Relaxed structures from a DFT study of S on Sb's site at the Sb core of the 30° Shockley partial in AlSb (F-43m)

They can include metastable forms and reference structures, such as a clean host or a free molecule. Learned potentials proposed many of the starting structures, and made any amorphous part.

The defect in the dipole's cell (Al288SSb287), relaxed in r2SCAN:
576
Lattice="23.3494 -21.4254 1.0394 22.1577 21.4254 -0.9375 0 0 17.4789" pbc="T T T"
Sb 13.614 10.241 -0.403
Al 16.153 11.125 -0.266
Al 31.3 11.181 -0.327
Sb 18.717 6.672 -0.215
Sb 26.313 6.679 -0.18
Al 21.248 7.559 -0.179
Al 28.827 7.574 -0.238
Sb 21.231 10.237 -0.194
Sb 28.798 10.25 -0.241
Al 23.758 11.129 -0.188
Sb 16.185 13.809 -0.237
Al 18.724 14.695 -0.161
Al 26.296 14.706 -0.178
Al 18.773 3.996 -0.142
Al 26.384 4.004 -0.12
Sb 23.773 13.807 -0.148
Sb 18.797 17.374 -0.066
Sb 26.344 17.381 -0.091
Al 16.382 0.437 0.046
Al 21.337 18.28 -0.042
Sb 13.865 -0.476 0.139
Al 14.087 -3.137 0.305
Al 29.271 -3.118 0.252
Sb 31.914 -7.564 0.42
Sb 34.466 -3.912 0.416
Al 11.627 -6.652 0.516
Al 34.446 -6.618 0.522
Sb 11.58 -3.969 0.552
Sb 9.134 -7.583 0.653
Al 6.706 -3.136 0.794
Al 37.026 -3.068 0.909
Sb 6.967 -0.466 0.906
Al 4.451 0.452 1.009
Sb 44.9 -0.464 1.16
Al 42.402 0.449 1.233
Sb 4.646 3.124 1.309
Sb 37.197 -0.408 1.375
Al 7.216 3.966 1.37
Sb 7.256 6.659 1.473
Al 37.579 4.085 1.616
Sb 37.62 6.747 1.658
Al 9.797 7.54 1.693
Sb 12.405 3.035 1.835
Sb 35.073 3.258 1.812
Al 32.586 7.633 1.805
Sb 32.567 10.294 1.829
Al 12.346 11.165 1.757
Sb 14.899 6.66 1.869
Sb 30.094 6.687 1.937
Sb 17.427 10.238 1.932
Al 14.933 3.973 1.959
Al 30.158 4.009 2.004
Sb 22.522 6.672 2.012
Al 17.434 7.556 1.957
Al 25.044 7.561 2.004
Sb 25.016 10.235 1.994
Al 19.96 11.126 1.988
Al 27.534 11.128 1.954
Sb 19.983 13.807 2.027
Sb 27.533 13.8 1.996
Al 22.513 14.701 2.043
Sb 32.742 -0.453 2.119
Sb 20.066 3.112 2.061
Sb 27.652 3.11 2.068
Al 22.589 3.997 2.076
Sb 22.574 17.38 2.137
Al 25.102 18.292 2.112
Sb 17.704 -0.453 2.23
Sb 25.299 -0.458 2.214
Al 20.213 0.44 2.207
Al 27.811 0.437 2.179
Sb 20.406 -18.296 2.395
Al 22.929 -17.392 2.353
Sb 22.997 -14.716 2.442
Al 25.527 -13.825 2.448
Al 22.992 -6.687 2.447
Sb 22.928 -4.013 2.37
Al 17.859 -3.123 2.39
Al 25.45 -3.129 2.377
Al 12.58 0.38 2.35
Al 17.974 -13.801 2.506
Sb 17.978 -11.132 2.533
Sb 25.551 -11.147 2.481
Al 28.086 -10.266 2.527
Al 20.496 -10.246 2.483
Sb 20.471 -7.573 2.463
Sb 28.076 -7.586 2.499
Al 15.417 -6.696 2.54
Sb 15.36 -4.028 2.481
Sb 30.566 -4.012 2.479
Al 33.092 -3.078 2.532
Al 12.927 -10.25 2.649
Al 30.608 -6.691 2.579
Al 35.055 0.719 2.624
Sb 33.168 -11.186 2.684
Sb 12.904 -7.582 2.664
Sb 35.718 -7.56 2.738
Al 10.394 -3.101 2.836
Al 7.886 -6.723 2.866
Al 38.266 -6.705 2.977
Sb 7.911 -4.066 2.951
Sb 38.327 -4.023 3.07
Al 40.889 -3.145 3.165
Sb 3.139 -0.449 3.18
Al 8.141 0.448 3.171
Al 0.632 0.454 3.266
Sb 41.152 -0.474 3.399
Al 38.654 0.402 3.513
Sb 10.48 -0.584 3.613
Sb 8.463 3.101 3.585
Sb 38.803 3.104 3.753
Al 11.049 3.904 3.939
Sb 11.068 6.611 3.912
Al 36.363 7.629 3.856
Al 33.869 4.185 4.005
Sb 33.828 6.824 3.996
Al 13.601 7.545 4.026
Sb 13.611 10.244 3.968
Al 31.307 11.138 4.042
Al 28.829 7.567 4.129
Sb 28.795 10.237 4.127
Al 16.149 11.132 4.105
Sb 16.176 13.819 4.137
Sb 16.262 3.098 4.172
Sb 31.426 3.109 4.177
Al 18.785 4.001 4.23
Al 26.381 3.996 4.247
Sb 18.723 6.676 4.155
Sb 26.314 6.671 4.186
Al 21.252 7.56 4.191
Sb 21.229 10.237 4.175
Al 23.754 11.126 4.182
Sb 23.763 13.803 4.221
Al 18.716 14.699 4.213
Al 26.283 14.7 4.191
Al 31.52 0.412 4.328
Sb 23.868 3.107 4.27
Sb 18.777 17.379 4.316
Sb 26.327 17.376 4.279
Al 21.315 18.284 4.331
Sb 21.516 -0.452 4.395
Sb 29.019 -0.46 4.409
Al 16.502 0.434 4.44
Al 24.024 0.434 4.385
Sb 24.178 -18.292 4.53
Al 26.719 -17.394 4.537
Al 21.653 -3.124 4.544
Sb 14.023 -0.477 4.505
Al 19.147 -17.397 4.594
Sb 26.79 -14.716 4.631
Al 21.735 -13.822 4.633
Sb 24.261 -7.579 4.641
Al 19.205 -6.688 4.648
Sb 19.143 -4.016 4.573
Sb 26.731 -4.023 4.586
Al 29.257 -3.124 4.629
Sb 19.216 -14.718 4.675
Al 29.336 -13.845 4.692
Sb 29.366 -11.156 4.721
Sb 21.753 -11.144 4.666
Al 16.718 -10.25 4.727
Al 24.279 -10.256 4.662
Sb 16.694 -7.583 4.711
Al 26.791 -6.699 4.669
Al 14.112 -3.148 4.681
Sb 14.204 -11.137 4.811
Al 31.904 -10.258 4.844
Sb 31.918 -7.56 4.788
Sb 34.484 -3.909 4.78
Al 11.672 -6.779 4.907
Al 34.453 -6.616 4.888
Sb 11.652 -4.135 4.928
Sb 9.144 -7.628 5.02
Al 6.682 -3.13 5.148
Al 35.113 0.72 5.241
Al 37.067 -3.1 5.259
Sb 6.796 -0.445 5.301
Al 4.329 0.471 5.418
Sb 44.847 -0.457 5.539
Al 42.342 0.449 5.631
Sb 37.43 -0.473 5.723
Sb 4.615 3.139 5.689
Al 7.179 4.016 5.753
Sb 7.241 6.695 5.86
Al 37.604 4.09 5.953
Sb 37.625 6.753 6.024
Sb 35.115 3.238 6.136
Al 9.794 7.545 6.059
Al 12.344 11.17 6.127
Sb 12.393 3.021 6.185
Sb 14.895 6.65 6.234
Al 32.579 7.628 6.212
Sb 32.568 10.282 6.219
Al 14.932 3.96 6.317
Al 30.146 4.007 6.343
Sb 30.086 6.682 6.309
Al 17.43 7.55 6.324
Sb 17.423 10.232 6.299
Al 27.53 11.113 6.322
Sb 20.082 3.114 6.431
Sb 27.641 3.107 6.439
Al 22.601 3.999 6.448
Sb 22.527 6.673 6.382
Al 25.048 7.556 6.372
Sb 25.011 10.229 6.362
Al 19.957 11.119 6.357
Sb 19.977 13.798 6.394
Sb 27.519 13.782 6.361
Al 22.504 14.694 6.412
Sb 32.957 -0.393 6.474
Sb 22.557 17.371 6.502
Al 25.077 18.284 6.475
Sb 17.803 -0.461 6.611
Sb 25.263 -0.462 6.603
Al 20.286 0.445 6.585
Al 27.765 0.433 6.579
Al 22.914 -17.389 6.723
Sb 22.923 -4.015 6.745
Al 12.659 0.373 6.657
Sb 20.388 -18.296 6.768
Sb 22.992 -14.712 6.811
Al 25.522 -13.819 6.817
Sb 25.551 -11.14 6.85
Sb 20.468 -7.573 6.838
Al 22.989 -6.69 6.82
Sb 15.398 -4.049 6.842
Sb 30.59 -3.99 6.844
Al 17.892 -3.133 6.761
Al 25.444 -3.133 6.751
Al 17.979 -13.8 6.874
Sb 17.978 -11.131 6.907
Al 28.088 -10.259 6.896
Al 20.495 -10.246 6.856
Sb 28.085 -7.576 6.867
Al 15.438 -6.718 6.911
Al 30.62 -6.675 6.947
Al 33.123 -3.043 6.889
Al 12.949 -10.321 7.03
Sb 12.954 -7.677 7.043
Sb 33.167 -11.182 7.055
Sb 35.713 -7.555 7.112
Al 7.873 -6.759 7.217
Al 10.399 -3.31 7.153
Sb 7.872 -4.101 7.3
Al 38.26 -6.699 7.359
Sb 38.309 -4.015 7.468
Al 40.868 -3.132 7.549
Al 7.984 0.471 7.532
Sb 3.058 -0.457 7.569
Al 0.583 0.463 7.639
Sb 10.368 -0.679 7.67
Sb 41.068 -0.453 7.818
Sb 8.46 3.099 7.944
Al 38.558 0.478 7.968
Sb 38.784 3.156 8.138
Al 36.367 7.607 8.241
Al 11.06 3.901 8.3
Sb 11.065 6.608 8.276
Sb 13.61 10.242 8.335
Al 33.867 4.058 8.353
Sb 33.853 6.728 8.361
Al 13.601 7.544 8.39
Al 31.296 11.144 8.41
Sb 16.27 3.105 8.533
Sb 31.389 3.134 8.538
Sb 18.726 6.679 8.523
Al 28.824 7.557 8.503
Sb 21.228 10.237 8.546
Sb 28.792 10.229 8.497
Al 16.151 11.125 8.473
Sb 16.181 13.809 8.504
Al 31.602 0.47 8.618
Sb 23.87 3.106 8.647
Al 18.792 4.005 8.594
Al 26.383 3.998 8.622
Sb 26.309 6.671 8.56
Al 21.254 7.561 8.56
Al 23.753 11.123 8.551
Sb 23.757 13.8 8.59
Al 18.72 14.695 8.581
Al 26.277 14.692 8.556
Sb 26.306 17.367 8.639
Sb 29.091 -0.451 8.746
Sb 18.787 17.373 8.677
Al 21.323 18.281 8.704
Sb 14.092 -0.487 8.803
Sb 21.505 -0.453 8.807
Al 16.551 0.444 8.772
Al 24.011 0.434 8.783
Sb 24.162 -18.286 8.901
Al 26.698 -17.378 8.911
Al 21.655 -3.126 8.924
Al 19.146 -17.39 8.974
Sb 19.214 -14.712 9.05
Sb 26.781 -14.704 9.005
Al 21.735 -13.82 9.007
Sb 21.755 -11.142 9.038
Al 24.281 -10.254 9.034
Sb 24.265 -7.577 9.012
Al 19.204 -6.692 9.029
Al 26.796 -6.695 9.038
Sb 19.145 -4.019 8.96
Sb 26.74 -4.017 8.955
Al 14.141 -3.162 9.022
Al 29.269 -3.119 8.992
Al 29.325 -13.828 9.077
Sb 29.361 -11.144 9.098
Al 16.714 -10.259 9.106
Sb 16.692 -7.589 9.098
Sb 14.201 -11.155 9.219
Al 31.902 -10.258 9.215
Sb 31.914 -7.561 9.16
Al 11.69 -6.86 9.244
Sb 11.711 -4.234 9.242
Sb 34.467 -3.909 9.156
Al 34.447 -6.615 9.262
Sb 9.139 -7.628 9.379
Al 6.656 -3.148 9.501
Al 37.028 -3.067 9.65
Sb 6.702 -0.458 9.669
Al 4.254 0.484 9.784
Sb 44.877 -0.463 9.928
Al 42.386 0.449 9.988
Sb 37.205 -0.406 10.115
Sb 4.607 3.142 10.052
Al 7.18 4.001 10.12
Sb 7.239 6.683 10.23
Al 37.581 4.083 10.364
Sb 37.621 6.745 10.416
Al 9.793 7.535 10.429
Sb 12.434 3.061 10.548
Al 32.586 7.627 10.549
Al 12.344 11.164 10.497
Sb 35.074 3.259 10.554
Sb 14.907 6.674 10.6
Sb 32.568 10.288 10.575
Sb 10.415 -0.672 10.651
Al 14.959 3.994 10.679
Al 30.158 4.007 10.747
Sb 30.093 6.684 10.681
Al 17.442 7.563 10.694
Al 25.044 7.558 10.745
Sb 17.429 10.243 10.671
Sb 25.013 10.232 10.733
Al 19.962 11.128 10.729
Al 27.532 11.119 10.689
Sb 27.526 13.79 10.723
Sb 20.069 3.112 10.804
Sb 27.651 3.109 10.812
Al 22.591 3.997 10.819
Sb 22.522 6.671 10.754
Sb 19.981 13.807 10.768
Al 22.51 14.699 10.786
Al 25.091 18.286 10.85
Sb 32.744 -0.452 10.859
Al 12.802 0.422 10.931
Al 27.81 0.436 10.926
Sb 22.566 17.377 10.879
Sb 17.721 -0.453 11.019
Sb 25.299 -0.458 10.969
Al 20.227 0.443 10.978
Sb 20.396 -18.296 11.139
Al 22.917 -17.387 11.101
Sb 22.93 -4.014 11.121
Al 17.878 -3.124 11.138
Al 25.452 -3.13 11.123
Sb 22.992 -14.712 11.185
Al 25.521 -13.82 11.196
Sb 25.548 -11.143 11.224
Al 20.497 -10.247 11.229
Sb 20.473 -7.574 11.214
Sb 28.075 -7.584 11.242
Al 22.994 -6.689 11.192
Sb 15.382 -4.034 11.219
Sb 30.565 -4.012 11.219
Al 17.975 -13.803 11.252
Sb 17.979 -11.132 11.284
Al 28.084 -10.264 11.275
Al 15.424 -6.705 11.286
Al 30.608 -6.69 11.32
Al 10.406 -3.258 11.344
Al 33.092 -3.077 11.272
Sb 33.167 -11.189 11.424
Al 12.936 -10.277 11.424
Al 35.059 0.719 11.363
Sb 12.922 -7.616 11.46
Sb 35.717 -7.561 11.479
Al 7.88 -6.748 11.576
Sb 7.895 -4.088 11.636
Al 38.265 -6.706 11.719
Al 8.182 0.432 11.734
Sb 38.326 -4.024 11.813
Al 40.888 -3.147 11.912
Sb 3.097 -0.458 11.986
Al 0.602 0.457 12.047
Sb 41.151 -0.477 12.156
Al 38.654 0.398 12.262
Sb 8.5 3.066 12.284
Sb 38.804 3.099 12.499
Sb 11.072 6.602 12.646
Al 36.363 7.637 12.616
Al 11.07 3.894 12.667
Al 33.871 4.187 12.748
Sb 33.829 6.827 12.742
Sb 13.611 10.239 12.708
Al 13.604 7.54 12.762
Al 16.149 11.129 12.846
Al 31.31 11.157 12.78
Sb 16.245 3.105 12.908
Sb 31.428 3.111 12.919
Sb 18.718 6.672 12.895
Sb 26.317 6.677 12.928
Al 21.249 7.559 12.932
Al 28.831 7.577 12.87
Sb 21.231 10.236 12.915
Sb 28.799 10.251 12.867
Al 23.758 11.128 12.922
Sb 16.176 13.817 12.879
Al 26.297 14.702 12.925
Sb 23.868 3.109 13.014
Al 18.778 3.996 12.97
Al 26.381 4 12.989
Sb 23.773 13.806 12.959
Al 18.717 14.697 12.957
Sb 26.348 17.379 13.003
Al 24.018 0.437 13.141
Al 31.525 0.414 13.069
Sb 18.782 17.376 13.06
Al 21.322 18.281 13.08
Sb 13.872 -0.474 13.242
Sb 21.505 -0.451 13.168
Sb 29.024 -0.459 13.151
Al 16.394 0.441 13.172
Sb 24.172 -18.29 13.277
Al 19.146 -17.399 13.341
Al 26.713 -17.389 13.291
Sb 19.138 -4.011 13.331
Sb 26.734 -4.022 13.329
Al 21.65 -3.123 13.293
Sb 19.217 -14.72 13.42
Sb 26.787 -14.713 13.381
Al 21.735 -13.822 13.379
Sb 21.755 -11.145 13.41
Al 24.28 -10.256 13.407
Sb 24.264 -7.58 13.385
Al 19.203 -6.684 13.398
Al 26.792 -6.698 13.412
Al 14.102 -3.138 13.386
Al 29.259 -3.123 13.37
Al 29.334 -13.846 13.456
Sb 29.365 -11.157 13.471
Al 16.716 -10.242 13.477
Sb 16.688 -7.572 13.468
Sb 31.918 -7.563 13.528
Sb 34.483 -3.911 13.52
Sb 14.203 -11.126 13.594
Al 31.904 -10.261 13.585
Al 11.632 -6.669 13.626
Al 34.452 -6.619 13.629
Sb 11.593 -3.977 13.619
Sb 9.138 -7.6 13.75
Al 6.71 -3.143 13.857
Al 37.064 -3.104 14
Sb 6.994 -0.471 13.985
Al 35.112 0.719 13.98
Al 4.471 0.451 14.129
Sb 44.846 -0.462 14.317
Al 42.342 0.447 14.39
Sb 4.655 3.124 14.417
Sb 37.424 -0.477 14.467
Al 7.231 3.954 14.493
Sb 7.261 6.648 14.6
Al 37.604 4.086 14.696
Sb 37.63 6.747 14.77
Al 9.801 7.536 14.798
Sb 12.354 2.982 14.942
Sb 35.115 3.236 14.877
Al 12.345 11.165 14.867
Sb 14.879 6.629 14.974
Sb 30.09 6.695 15.049
Al 32.581 7.648 14.953
Sb 17.421 10.223 15.039
Sb 32.565 10.308 14.961
Al 14.908 3.932 15.06
Al 30.149 4.018 15.083
Sb 22.528 6.676 15.122
Al 17.42 7.537 15.064
Al 25.05 7.568 15.112
Sb 25.026 10.246 15.102
Al 19.956 11.116 15.097
Al 27.546 11.145 15.062
Sb 19.987 13.797 15.134
Sb 27.552 13.824 15.099
Sb 32.959 -0.394 15.215
Sb 20.069 3.114 15.173
Sb 27.645 3.113 15.179
Al 22.593 4 15.189
Al 22.517 14.696 15.152
Sb 22.588 17.375 15.241
Al 25.12 18.285 15.214
Sb 25.271 -0.46 15.345
Al 20.207 0.443 15.328
Al 27.771 0.438 15.319
Sb 17.689 -0.448 15.362
Al 12.505 0.321 15.426
Sb 20.392 -18.298 15.512
Al 22.918 -17.392 15.472
Sb 22.924 -4.016 15.489
Al 17.853 -3.119 15.502
Al 25.445 -3.131 15.493
Sb 22.993 -14.716 15.556
Al 17.98 -13.798 15.616
Al 25.523 -13.822 15.566
Sb 17.981 -11.129 15.649
Sb 25.553 -11.143 15.593
Al 28.089 -10.258 15.641
Al 20.497 -10.246 15.598
Sb 20.471 -7.573 15.581
Sb 28.086 -7.576 15.609
Al 22.991 -6.689 15.561
Sb 15.348 -4.013 15.588
Sb 30.592 -3.991 15.583
Al 33.123 -3.044 15.629
Al 15.411 -6.684 15.652
Al 30.621 -6.676 15.687
Sb 33.169 -11.19 15.793
Al 12.921 -10.228 15.777
Sb 12.892 -7.552 15.797
Al 10.394 -3.023 15.844
S 10.403 -0.683 15.761
Sb 35.713 -7.56 15.851
Al 7.91 -6.694 15.957
Sb 7.922 -4.014 16.034
Al 38.259 -6.702 16.099
Sb 38.309 -4.018 16.209
Al 8.329 0.342 16.206
Al 40.869 -3.136 16.29
Sb 3.177 -0.459 16.293
Al 0.669 0.454 16.373
Sb 41.058 -0.457 16.563
Al 38.551 0.475 16.711
Sb 8.541 3.015 16.675
Sb 38.786 3.15 16.878
Sb 11.073 6.618 17.019
Al 36.361 7.625 16.968
Al 11.081 3.919 17.07
Al 33.867 4.063 17.09
Sb 33.853 6.735 17.097
Al 13.607 7.543 17.136
Sb 16.241 3.103 17.282
Sb 31.391 3.137 17.275
Al 31.605 0.473 17.356
Sb 23.869 3.11 17.384
Sb 21.49 -0.453 17.521
Sb 29.097 -0.45 17.483
Al 24 0.437 17.51
Sb 24.19 -18.293 17.637
Al 26.732 -17.4 17.647
Al 19.147 -17.392 17.714
Sb 26.795 -14.721 17.742
Al 21.736 -13.821 17.747
Sb 19.128 -4.013 17.689
Sb 26.743 -4.016 17.693
Al 21.641 -3.124 17.657
Sb 19.216 -14.714 17.789
Al 29.339 -13.846 17.808
Sb 29.366 -11.158 17.833
Sb 21.758 -11.143 17.777
Al 24.283 -10.254 17.774
Al 16.709 -10.246 17.839
Sb 16.68 -7.576 17.826
Sb 24.268 -7.577 17.75
Al 19.195 -6.686 17.76
Al 26.798 -6.693 17.777
Sb 14.192 -11.13 17.933
Al 31.904 -10.261 17.953
